Formula, Symmetry, System, Method, Remark, Atomic volume [A^3/atom]
K2H6SiO6, R-3, -, DFT (r2SCAN), -, 9.3
GeSiC2, P-6m2, at 1.5 GPa, GFN1-xTB (tight binding), doubtful: it relaxed to a cell whose proportions differ from the given one's by over 8%, 16.9